Computed values

Q: What does r²SCAN+rVV10 give for C10H10BrNO3S [P-1]?
A: The energy above the ground-state hull is 287 meV/atom, the cohesive energy E_c is 4.77 eV atom⁻¹ and the ρ_calc is 1.87 g/cm³.

Task: estimate the r²SCAN+rVV10 result for monoclinic ordered Cs0.5K1.5CuAs [Pm, No. 6].
Answer: average electron effective mass 0.38 mₑ